Calculated properties

Crystal, Symmetry, Case, Functional, Length of lattice vector a [Å], Lattice parameter c [Å], Mean dopant–neighbour distance over the 6 closest atoms [Å], Relative change in mean atomic volume [%]
rhombohedral Sc2InSe, "R-3m, #166", "gallium at the indium position (Ga_In), 1 of 7 replaced", DFT (r2SCAN), 3.710, 22.33, 2.872, -0.976